We ran GGA-PBEsol on the solute Co on the (0001) surface of Ru [P63/mmc] (unreconstructed, with the B step (close-packed, with a triangular microfacet), on the vicinal (01-19) surface with terraces 10.5 Å wide on average, between A and B steps in turn, one Co per 8.1 Å of step, with Co as an adatom on the terrace, in an fcc hollow) (remark: not checked against measurements; on a coarse k-mesh) and found that its energy relative to the most stable adatom site on the terrace is 0.26 eV.
When the Zn solute atom at the (111) surface of copper [#225] (unreconstructed, with the B step (close-packed, with a triangular microfacet), on the vicinal (332) surface with terraces 11.7 Å wide, one Zn per 7.6 Å of step, with Zn as an adatom on the terrace, in an fcc hollow) is calculated with GGA-PBEsol (remark: not checked against measurements; on a coarse k-mesh), the energy relative to the most stable adatom site on the terrace is 0.01 eV.